Relaxed structures from a DFT study of CH3O adsorbed on Al-terminated NiAl(100)

They can include metastable forms and reference structures, such as a clean host or a free molecule. Learned potentials proposed many of the starting structures, and made any amorphous part.

A slab (Al48CH3Ni36O), relaxed in rev-vdW-DF2 with the first 48 atoms held:
89
Lattice="10.3862 0 0 -3.9947 9.5872 0 0 0 25" pbc="T T F"
Al 1.997 0.4 6
Al 5.992 1.198 6
Al -0.399 1.997 6
Al 3.595 2.796 6
Al 7.59 3.595 6
Al 1.198 4.394 6
Al 5.193 5.193 6
Al -1.198 5.992 6
Al 2.796 6.791 6
Al 6.791 7.59 6
Al 0.399 8.389 6
Al 4.394 9.188 6
Ni 0 0 7.44
Ni 3.995 0.799 7.44
Ni 7.989 1.598 7.44
Ni 1.598 2.397 7.44
Ni 5.593 3.196 7.44
Ni -0.799 3.995 7.44
Ni 3.196 4.794 7.44
Ni 7.19 5.593 7.44
Ni 0.799 6.392 7.44
Ni 4.794 7.19 7.44
Ni -1.598 7.989 7.44
Ni 2.397 8.788 7.44
Al 1.997 0.4 8.881
Al 5.992 1.198 8.881
Al -0.399 1.997 8.881
Al 3.595 2.796 8.881
Al 7.59 3.595 8.881
Al 1.198 4.394 8.881
Al 5.193 5.193 8.881
Al -1.198 5.992 8.881
Al 2.796 6.791 8.881
Al 6.791 7.59 8.881
Al 0.399 8.389 8.881
Al 4.394 9.188 8.881
Ni 0 0 10.321
Ni 3.995 0.799 10.321
Ni 7.989 1.598 10.321
Ni 1.598 2.397 10.321
Ni 5.593 3.196 10.321
Ni -0.799 3.995 10.321
Ni 3.196 4.794 10.321
Ni 7.19 5.593 10.321
Ni 0.799 6.392 10.321
Ni 4.794 7.19 10.321
Ni -1.598 7.989 10.321
Ni 2.397 8.788 10.321
Al 1.986 0.443 11.775
Al 6.004 1.157 11.776
Al -0.383 2.021 11.793
Al 3.603 2.782 11.773
Al 7.633 3.6 11.776
Al 1.191 4.383 11.761
Al 5.209 5.192 11.773
Al -1.215 5.992 11.773
Al 2.803 6.802 11.761
Al 6.747 7.584 11.775
Al 0.393 8.404 11.773
Al 4.378 9.164 11.793
Ni 10.354 0.021 13.243
Ni 8.025 1.574 13.245
Ni 5.671 3.144 13.16
Ni 3.181 4.803 13.168
Ni 0.807 6.387 13.163
Ni -1.676 8.042 13.151
Ni 3.996 0.8 13.294
Ni 7.19 5.591 13.294
Ni 1.637 2.471 13.359
Ni -0.742 4.058 13.358
Ni 4.741 7.127 13.358
Ni 2.36 8.711 13.359
Al 1.976 0.411 14.615
Al 6.016 1.183 14.614
Al -0.387 2.011 14.647
Al 3.689 2.83 14.612
Al 7.613 3.579 14.615
Al 5.198 5.093 14.611
Al -1.205 6.093 14.612
Al 6.773 7.605 14.615
Al 0.303 8.357 14.612
Al 4.386 9.171 14.647
Al 1.25 4.467 14.678
Al 2.75 6.715 14.677
O 2.047 5.56 16.026
H 0.681 6.487 17.32
C 1.592 5.864 17.358
H 1.373 4.923 17.883
H 2.386 6.405 17.891

A slab (Al48CH3Ni36O), relaxed in rev-vdW-DF2 with the first 48 atoms held:
89
Lattice="10.3862 0 0 -3.9947 9.5872 0 0 0 25" pbc="T T F"
Al 1.997 0.4 6
Al 5.992 1.198 6
Al -0.399 1.997 6
Al 3.595 2.796 6
Al 7.59 3.595 6
Al 1.198 4.394 6
Al 5.193 5.193 6
Al -1.198 5.992 6
Al 2.796 6.791 6
Al 6.791 7.59 6
Al 0.399 8.389 6
Al 4.394 9.188 6
Ni 0 0 7.44
Ni 3.995 0.799 7.44
Ni 7.989 1.598 7.44
Ni 1.598 2.397 7.44
Ni 5.593 3.196 7.44
Ni -0.799 3.995 7.44
Ni 3.196 4.794 7.44
Ni 7.19 5.593 7.44
Ni 0.799 6.392 7.44
Ni 4.794 7.19 7.44
Ni -1.598 7.989 7.44
Ni 2.397 8.788 7.44
Al 1.997 0.4 8.881
Al 5.992 1.198 8.881
Al -0.399 1.997 8.881
Al 3.595 2.796 8.881
Al 7.59 3.595 8.881
Al 1.198 4.394 8.881
Al 5.193 5.193 8.881
Al -1.198 5.992 8.881
Al 2.796 6.791 8.881
Al 6.791 7.59 8.881
Al 0.399 8.389 8.881
Al 4.394 9.188 8.881
Ni 0 0 10.321
Ni 3.995 0.799 10.321
Ni 7.989 1.598 10.321
Ni 1.598 2.397 10.321
Ni 5.593 3.196 10.321
Ni -0.799 3.995 10.321
Ni 3.196 4.794 10.321
Ni 7.19 5.593 10.321
Ni 0.799 6.392 10.321
Ni 4.794 7.19 10.321
Ni -1.598 7.989 10.321
Ni 2.397 8.788 10.321
Al 1.953 0.394 11.775
Al 5.986 1.214 11.773
Al -0.415 1.973 11.793
Al 3.584 2.84 11.775
Al 7.602 3.554 11.776
Al 1.215 4.418 11.794
Al 5.2 5.179 11.773
Al -1.155 5.997 11.776
Al 2.789 6.78 11.761
Al 6.807 7.588 11.773
Al 0.383 8.389 11.773
Al 4.401 9.199 11.761
Ni 3.917 0.851 13.15
Ni 1.565 2.418 13.244
Ni -0.763 3.971 13.246
Ni 7.269 5.54 13.16
Ni 4.779 7.2 13.168
Ni 2.404 8.783 13.163
Ni 5.594 3.197 13.295
Ni -1.598 7.988 13.294
Ni 7.953 1.521 13.357
Ni 3.235 4.867 13.359
Ni 0.856 6.455 13.359
Ni 6.339 9.523 13.359
Al 1.979 0.415 14.615
Al 5.896 1.166 14.613
Al -0.408 1.981 14.647
Al 3.574 2.807 14.615
Al 7.614 3.58 14.614
Al 1.211 4.408 14.647
Al 5.287 5.227 14.612
Al -1.175 5.976 14.614
Al 6.796 7.49 14.612
Al 0.393 8.491 14.613
Al 2.848 6.863 14.678
Al 4.347 9.113 14.677
O 3.646 7.956 16.025
H 2.269 8.855 17.326
C 3.195 8.255 17.359
H 3.004 7.312 17.891
H 3.979 8.819 17.883

A slab (Al48CH3Ni36O), relaxed in rev-vdW-DF2 with the first 48 atoms held:
89
Lattice="10.3862 0 0 -3.9947 9.5872 0 0 0 25" pbc="T T F"
Al 1.997 0.4 6
Al 5.992 1.198 6
Al -0.399 1.997 6
Al 3.595 2.796 6
Al 7.59 3.595 6
Al 1.198 4.394 6
Al 5.193 5.193 6
Al -1.198 5.992 6
Al 2.796 6.791 6
Al 6.791 7.59 6
Al 0.399 8.389 6
Al 4.394 9.188 6
Ni 0 0 7.44
Ni 3.995 0.799 7.44
Ni 7.989 1.598 7.44
Ni 1.598 2.397 7.44
Ni 5.593 3.196 7.44
Ni -0.799 3.995 7.44
Ni 3.196 4.794 7.44
Ni 7.19 5.593 7.44
Ni 0.799 6.392 7.44
Ni 4.794 7.19 7.44
Ni -1.598 7.989 7.44
Ni 2.397 8.788 7.44
Al 1.997 0.4 8.881
Al 5.992 1.198 8.881
Al -0.399 1.997 8.881
Al 3.595 2.796 8.881
Al 7.59 3.595 8.881
Al 1.198 4.394 8.881
Al 5.193 5.193 8.881
Al -1.198 5.992 8.881
Al 2.796 6.791 8.881
Al 6.791 7.59 8.881
Al 0.399 8.389 8.881
Al 4.394 9.188 8.881
Ni 0 0 10.321
Ni 3.995 0.799 10.321
Ni 7.989 1.598 10.321
Ni 1.598 2.397 10.321
Ni 5.593 3.196 10.321
Ni -0.799 3.995 10.321
Ni 3.196 4.794 10.321
Ni 7.19 5.593 10.321
Ni 0.799 6.392 10.321
Ni 4.794 7.19 10.321
Ni -1.598 7.989 10.321
Ni 2.397 8.788 10.321
Al 1.993 0.402 11.782
Al 5.984 1.181 11.777
Al -0.392 1.996 11.769
Al 3.595 2.774 11.775
Al 7.598 3.596 11.753
Al 1.202 4.411 11.779
Al 5.19 5.199 11.757
Al -1.191 6.002 11.768
Al 2.793 6.793 11.789
Al 6.802 7.599 11.774
Al 0.4 8.389 11.782
Al 4.37 9.179 11.781
Ni 7.989 1.613 13.222
Ni 5.612 3.21 13.197
Ni -0.798 3.994 13.229
Ni 3.228 4.751 13.24
Ni 7.185 5.585 13.211
Ni 10.338 0.002 13.255
Ni 3.991 0.75 13.312
Ni 1.59 2.435 13.282
Ni 0.779 6.438 13.316
Ni 4.826 7.182 13.258
Ni -1.56 7.997 13.31
Ni 2.334 8.771 13.356
Al 1.944 0.421 14.593
Al 6.01 1.252 14.602
Al -0.42 2.01 14.62
Al 3.627 2.771 14.62
Al 7.59 3.6 14.619
Al 1.203 4.431 14.624
Al 5.215 5.176 14.618
Al -1.235 5.955 14.598
Al 2.84 6.741 14.604
Al 6.812 7.588 14.617
Al 4.36 9.187 14.618
Al 0.369 8.385 14.773
O 0.072 8.334 16.491
H 1.42 9.553 17.525
H 1.793 7.805 17.553
C 0.964 8.542 17.561
H 0.423 8.442 18.515

A slab (Al48CH3Ni36O), relaxed in rev-vdW-DF2 with the first 48 atoms held:
89
Lattice="10.3862 0 0 -3.9947 9.5872 0 0 0 25" pbc="T T F"
Al 1.997 0.4 6
Al 5.992 1.198 6
Al -0.399 1.997 6
Al 3.595 2.796 6
Al 7.59 3.595 6
Al 1.198 4.394 6
Al 5.193 5.193 6
Al -1.198 5.992 6
Al 2.796 6.791 6
Al 6.791 7.59 6
Al 0.399 8.389 6
Al 4.394 9.188 6
Ni 0 0 7.44
Ni 3.995 0.799 7.44
Ni 7.989 1.598 7.44
Ni 1.598 2.397 7.44
Ni 5.593 3.196 7.44
Ni -0.799 3.995 7.44
Ni 3.196 4.794 7.44
Ni 7.19 5.593 7.44
Ni 0.799 6.392 7.44
Ni 4.794 7.19 7.44
Ni -1.598 7.989 7.44
Ni 2.397 8.788 7.44
Al 1.997 0.4 8.881
Al 5.992 1.198 8.881
Al -0.399 1.997 8.881
Al 3.595 2.796 8.881
Al 7.59 3.595 8.881
Al 1.198 4.394 8.881
Al 5.193 5.193 8.881
Al -1.198 5.992 8.881
Al 2.796 6.791 8.881
Al 6.791 7.59 8.881
Al 0.399 8.389 8.881
Al 4.394 9.188 8.881
Ni 0 0 10.321
Ni 3.995 0.799 10.321
Ni 7.989 1.598 10.321
Ni 1.598 2.397 10.321
Ni 5.593 3.196 10.321
Ni -0.799 3.995 10.321
Ni 3.196 4.794 10.321
Ni 7.19 5.593 10.321
Ni 0.799 6.392 10.321
Ni 4.794 7.19 10.321
Ni -1.598 7.989 10.321
Ni 2.397 8.788 10.321
Al 6.817 7.572 11.741
Al 4.368 9.205 11.741
Al 2.015 0.389 11.765
Al 5.971 1.213 11.807
Al -0.416 2.01 11.765
Al 3.611 2.786 11.772
Al 7.59 3.596 11.803
Al 1.182 4.405 11.772
Al 5.209 5.181 11.765
Al -1.177 5.979 11.807
Al 2.779 6.801 11.765
Al 0.4 8.389 11.803
Ni 4.819 7.229 13.14
Ni 6.365 9.548 13.13
Ni 1.596 2.394 13.162
Ni 3.195 4.792 13.17
Ni 7.99 1.592 13.26
Ni 7.19 5.605 13.257
Ni -1.604 7.988 13.261
Ni 2.409 8.792 13.257
Ni 3.951 0.833 13.383
Ni 5.546 3.221 13.383
Ni -0.751 3.967 13.383
Ni 0.84 6.359 13.383
Al 1.907 0.39 14.606
Al -0.373 1.91 14.606
Al 7.588 3.598 14.635
Al 5.169 5.278 14.605
Al 2.884 6.801 14.605
Al 6.771 7.608 14.61
Al 0.403 8.389 14.636
Al 4.418 9.177 14.61
Al 6.006 1.188 14.654
Al 3.522 2.848 14.668
Al 1.274 4.346 14.666
Al -1.212 6.001 14.654
O 2.43 3.647 16.021
H 1.503 2.26 17.292
C 2.114 3.178 17.344
H 3.05 2.966 17.881
H 1.556 3.961 17.878

A slab (Al48CH3Ni36O), relaxed in rev-vdW-DF2 with the first 48 atoms held:
89
Lattice="10.3862 0 0 -3.9947 9.5872 0 0 0 25" pbc="T T F"
Al 1.997 0.4 6
Al 5.992 1.198 6
Al -0.399 1.997 6
Al 3.595 2.796 6
Al 7.59 3.595 6
Al 1.198 4.394 6
Al 5.193 5.193 6
Al -1.198 5.992 6
Al 2.796 6.791 6
Al 6.791 7.59 6
Al 0.399 8.389 6
Al 4.394 9.188 6
Ni 0 0 7.44
Ni 3.995 0.799 7.44
Ni 7.989 1.598 7.44
Ni 1.598 2.397 7.44
Ni 5.593 3.196 7.44
Ni -0.799 3.995 7.44
Ni 3.196 4.794 7.44
Ni 7.19 5.593 7.44
Ni 0.799 6.392 7.44
Ni 4.794 7.19 7.44
Ni -1.598 7.989 7.44
Ni 2.397 8.788 7.44
Al 1.997 0.4 8.881
Al 5.992 1.198 8.881
Al -0.399 1.997 8.881
Al 3.595 2.796 8.881
Al 7.59 3.595 8.881
Al 1.198 4.394 8.881
Al 5.193 5.193 8.881
Al -1.198 5.992 8.881
Al 2.796 6.791 8.881
Al 6.791 7.59 8.881
Al 0.399 8.389 8.881
Al 4.394 9.188 8.881
Ni 0 0 10.321
Ni 3.995 0.799 10.321
Ni 7.989 1.598 10.321
Ni 1.598 2.397 10.321
Ni 5.593 3.196 10.321
Ni -0.799 3.995 10.321
Ni 3.196 4.794 10.321
Ni 7.19 5.593 10.321
Ni 0.799 6.392 10.321
Ni 4.794 7.19 10.321
Ni -1.598 7.989 10.321
Ni 2.397 8.788 10.321
Al 1.972 0.391 11.781
Al 5.988 1.201 11.782
Al -0.408 1.98 11.778
Al 3.603 2.796 11.768
Al 7.59 3.572 11.775
Al 1.206 4.396 11.754
Al 5.197 5.209 11.779
Al -1.2 5.998 11.758
Al 2.804 6.801 11.768
Al 6.788 7.592 11.789
Al 0.41 8.398 11.775
Al 4.395 9.188 11.782
Ni 1.597 2.414 13.22
Ni -0.778 4.007 13.2
Ni 3.198 4.794 13.228
Ni 7.224 5.548 13.237
Ni 0.794 6.386 13.214
Ni 3.945 0.802 13.252
Ni 7.985 1.547 13.315
Ni 5.584 3.233 13.283
Ni 4.775 7.236 13.313
Ni -1.566 7.983 13.261
Ni 2.435 8.796 13.31
Ni 6.33 9.567 13.355
Al 1.963 0.401 14.618
Al 5.936 1.22 14.593
Al -0.38 2.048 14.604
Al 3.573 2.809 14.62
Al 7.621 3.57 14.62
Al 1.2 4.399 14.619
Al 5.198 5.23 14.624
Al -1.176 5.975 14.618
Al 2.762 6.754 14.599
Al 6.835 7.536 14.602
Al 0.42 8.39 14.617
Al 4.364 9.183 14.773
O 4.077 9.097 16.491
H 5.783 8.423 17.494
H 9.49 0.598 17.574
C 4.991 9.199 17.557
H 4.458 9.066 18.512
